Simulation summary

When Nb3Be3Ga2 in Cmcm is calculated with r2SCAN, the interband contribution to ε2 at 3 eV is 14 and the interband contribution to ε2 at 5 eV is 13.

When LaYMg2Au4 in R-3m is calculated with r2SCAN, the interband contribution to ε2 at 3 eV is 9.0 and the interband contribution to ε2 at 5 eV is 6.0.

We ran r2SCAN+rVV10 on Y6Bi2SbTe3 in C2/m and found that its interband contribution to ε2 at 0.5 eV is 5.6, its interband contribution to ε2 at 0.75 eV is 1.7, its interband contribution to ε2 at 1 eV is 0.85, its interband contribution to ε2 at 1.25 eV is 1.0, its interband contribution to ε2 at 1.5 eV is 2.7 and its interband contribution to ε2 at 2 eV is 5.4.

We ran r2SCAN on Ag3Au in I4/mmm and found that its interband contribution to ε2 at 0.5 eV is 44, its interband contribution to ε2 at 0.75 eV is 33, its interband contribution to ε2 at 1 eV is 9.7, its interband contribution to ε2 at 1.25 eV is 4.5, its interband contribution to ε2 at 1.5 eV is 2.5 and its interband contribution to ε2 at 2 eV is 1.0.

We ran r2SCAN on Ta3W in P2/m and found that its interband contribution to ε2 at 0.5 eV is 74, its interband contribution to ε2 at 0.75 eV is 29, its interband contribution to ε2 at 1 eV is 14, its interband contribution to ε2 at 1.25 eV is 9.3, its interband contribution to ε2 at 1.5 eV is 9.3 and its interband contribution to ε2 at 2 eV is 14.

We ran r2SCAN on Ni3Cu in Imm2 and found that its interband contribution to ε2 at 0.5 eV is 85, its interband contribution to ε2 at 0.75 eV is 52, its interband contribution to ε2 at 1 eV is 38, its interband contribution to ε2 at 1.25 eV is 35, its interband contribution to ε2 at 1.5 eV is 28 and its interband contribution to ε2 at 2 eV is 18.

We ran r2SCAN on Ni2CuZn4 in I4/mmm and found that its interband contribution to ε2 at 3 eV is 11 and its interband contribution to ε2 at 5 eV is 6.0.

When Ca2RhAg in P4/mmm is calculated with r2SCAN, the interband contribution to ε2 at 3 eV is 4.1 and the interband contribution to ε2 at 5 eV is 5.0.

We ran r2SCAN on LaAgAu4Ga2 in R-3m and found that its interband contribution to ε2 at 0.5 eV is 69, its interband contribution to ε2 at 0.75 eV is 50, its interband contribution to ε2 at 1 eV is 58, its interband contribution to ε2 at 1.25 eV is 43, its interband contribution to ε2 at 1.5 eV is 26 and its interband contribution to ε2 at 2 eV is 16.

We ran r2SCAN on HfPt in Pnma and found that its interband contribution to ε2 at 3 eV is 12 and its interband contribution to ε2 at 5 eV is 12.

When Ba2Pd3Ga5 in Ibam is calculated with r2SCAN, the interband contribution to ε2 at 0.5 eV is 96, the interband contribution to ε2 at 0.75 eV is 63, the interband contribution to ε2 at 1 eV is 45, the interband contribution to ε2 at 1.25 eV is 32, the interband contribution to ε2 at 1.5 eV is 22 and the interband contribution to ε2 at 2 eV is 13.

When Ni4PdN in C2/c is calculated with r2SCAN, the interband contribution to ε2 at 0.5 eV is 128, the interband contribution to ε2 at 0.75 eV is 69, the interband contribution to ε2 at 1 eV is 49, the interband contribution to ε2 at 1.25 eV is 37, the interband contribution to ε2 at 1.5 eV is 27 and the interband contribution to ε2 at 2 eV is 20.